With PBEsol (partly with r2SCAN force constants) + T-matrix, we obtain for Co on C's site in 4H-SiC (space group P63mc) (4H polytype, quasi-cubic (k) C site, charge -1, Co relaxed off the site, like an interstitial beside a vacancy) (remark: not checked against measurements; the defect's scattering is probably a little low; a charged defect's resonance can depend on the cell's size; from a small supercell, whose images affect the defect strongly) a minimum resonant phonon-scattering frequency, sharp or broad, from the phase shifts δ(ω) of 4.6 THz. Calculations on Ce on C's site in C (space group Fd-3m) (neutral) with PBEsol (partly with r2SCAN force constants) + T-matrix (remark: not checked against measurements; from a small supercell, whose images affect the defect strongly) yield a minimum resonant phonon-scattering frequency, sharp or broad, from the phase shifts δ(ω) of 3.5 THz. Calculations on rhenium replacing magnesium in rock salt magnesium monoxide (q = -1) with HSE06 (partly with r2SCAN force constants) + T-matrix (remark: not checked against measurements; the defect's scattering is probably a little low; a charged defect's resonance can depend on the cell's size) yield a minimum resonant phonon-scattering frequency, sharp or broad, from the phase shifts δ(ω) of 4.3 THz. Calculations on tungsten replacing boron in zinc blende boron monophosphide (q = -1) with PBEsol (partly with r2SCAN force constants) + T-matrix (remark: not checked against measurements; from a small supercell, whose images affect the defect strongly) yield a minimum resonant phonon-scattering frequency, sharp or broad, from the phase shifts δ(ω) of 2.9 THz. With PBEsol (partly with r2SCAN force constants) + T-matrix, we obtain for nickel in an interstitial position in rutile tin(IV) oxide (space group P4_2/mnm, No. 136) (charge state +2, 2 unpaired electrons) (remark: not checked against measurements; the defect's scattering is probably a little low; a charged defect's resonance can depend on the cell's size; leaves out scattering by the defect's spin or reorientation) a minimum resonant phonon-scattering frequency, sharp or broad, from the phase shifts δ(ω) of 4.2 THz. With PBEsol (partly with r2SCAN force constants) + T-matrix, we obtain for carbon replacing oxygen in c-diindium trioxide (net charge +4, off-centre C in the optimised geometry, akin to an interstitial with an adjacent vacancy) (remark: not checked against measurements; the defect's scattering is probably a little low; a charged defect's resonance can depend on the cell's size; the change in the bonds probably reaches beyond the atoms calculated; rough, as an atom is too loosely held to be harmonic) a minimum resonant phonon-scattering frequency, sharp or broad, from the phase shifts δ(ω) of 2.1 THz. Calculations on arsenic replacing aluminum in wurtzite aluminium nitride (uncharged) with r2SCAN + T-matrix (remark: not checked against measurements) yield a minimum resonant phonon-scattering frequency, sharp or broad, from the phase shifts δ(ω) of 3.6 THz. With HSE06 (partly with r2SCAN force constants) + T-matrix, we obtain for an yttrium substitutional in diamond cubic elemental silicon (space group Fd-3m, No. 227) (q = +1, with off-site relaxation of the yttrium atom) (remark: not checked against measurements; rough, as its electronic state depends on the k-points) a minimum resonant phonon-scattering frequency, sharp or broad, from the phase shifts δ(ω) of 1.9 THz. Calculations on Zr on Si's site in β-Si3N4 (space group P63/m) (neutral) with HSE06 (partly with r2SCAN force constants) + T-matrix (remark: not checked against measurements; this method makes the pure crystal's conductivity far too high) yield a minimum resonant phonon-scattering frequency, sharp or broad, from the phase shifts δ(ω) of 4.0 THz. Calculations on hydrogen in an interstitial position in wurtzite beryllium monoxide (q = +1) with HSE06 (partly with r2SCAN force constants) + T-matrix (remark: not checked against measurements; the defect's scattering is probably a little low; a charged defect's resonance can depend on the cell's size; rough, as an atom is too loosely held to be harmonic) yield a minimum resonant phonon-scattering frequency, sharp or broad, from the phase shifts δ(ω) of 4.5 THz. With r2SCAN + T-matrix, we obtain for gold replacing gallium in ZB gallium monoarsenide (q = -2) (remark: not checked against measurements; the defect's scattering is probably a little low; a charged defect's resonance can depend on the cell's size) a minimum resonant phonon-scattering frequency, sharp or broad, from the phase shifts δ(ω) of 1.2 THz. Calculations on interstitial Fe in β-Ga2O3 (space group C2/m) (charge +1, 3 unpaired electrons) with HSE06 (partly with r2SCAN force constants) + T-matrix (remark: not checked against measurements; the defect's scattering is probably a little low; a charged defect's resonance can depend on the cell's size; leaves out scattering by the defect's spin or reorientation; rough, as an atom is too loosely held to be harmonic) yield a minimum resonant phonon-scattering frequency, sharp or broad, from the phase shifts δ(ω) of 1.6 THz.